Formula, Space group, Functional, Result
triclinic B4O12Si3, "P1, triclinic", r2SCAN+rVV10, pressure dependence of the mean index of refraction d⟨n⟩/dP 21.12 10⁻³ per GPa; highest AO figure of merit for longitudinal acoustic waves 14.53 10⁻¹⁵ s³/kg; maximum n⁷p²/(ρv) for Brillouin scattering 217 10⁻⁹ m² s/kg
monoclinic Pb2S4Si, "P21/c, monoclinic", r2SCAN+rVV10, pressure dependence of the mean index of refraction d⟨n⟩/dP 104.84 10⁻³ per GPa; maximum stress-optic coefficient 60.4 per TPa; highest AO figure of merit for longitudinal acoustic waves 414.46 10⁻¹⁵ s³/kg; maximum n⁷p²/(ρv) for Brillouin scattering 5394.5 10⁻⁹ m² s/kg